Simulation summary

Within optB88-vdW//r2SCAN+rVV10, the reaction [CH2O3S]H* + RuO4 → [CH2O3S]ORuO2(OH)* at a full inhibitor layer of methanesulfonic acid (bound by MeSO3H → CH3SO3* + ½ H2; 5.6 per nm²) on clean TiN(100) surface (1.78 nm² periodic slab model) (remark: not checked against measurements; an unconfirmed saddle; its electronic state is in doubt) is found to have a transition-state energy relative to the separated reactants of 0.89 eV.

The reaction Hf(NEtMe)4 → Hf(NEtMe)3* + NEtMe* (Hf(NEtMe)4 = tetrakis(ethylmethylamido)hafnium) at a full inhibitor layer of aniline (bound by aniline → C6H6N* + ½ H2; 2.7 per nm²) on clean W(110) surface (1.48 nm² periodic slab model) was studied in optB88-vdW//r2SCAN+rVV10 (remark: not checked against measurements; from a constrained structure, not a true saddle; the inhibitors move aside, over an unknown barrier), where its transition-state energy relative to the separated reactants equals 2.18 eV, its energy barrier with respect to the adsorbed state equals 3.41 eV and its increase in TS energy caused by the inhibitor, relative to the uninhibited surface, each at its best site equals 4.86 eV.

Within optB88-vdW//r2SCAN+rVV10, the reaction O-H* + GaMe3 → O-GaMe2* + CH4 (GaMe3 = trimethylgallium) at a full inhibitor layer of butanethiol (bound by BuSH + OH* → C4H9S* + H2O; 3.3 per nm²) on amorphous HfO2 with 6.7 OH per nm² (1.19 nm² cell) (remark: not checked against measurements; one patch of a glass that a learned potential made) is found to have a transition-state energy relative to the separated reactants of 0.22 eV, an energy barrier with respect to the adsorbed state of 1.25 eV, an increase in TS energy caused by the inhibitor, relative to the uninhibited surface, each at its best site of 0.74 eV, a final-state energy with products adsorbed, relative to reactants at infinite separation of -1.06 eV and a ΔE, separated reactants → separated products of -0.77 eV.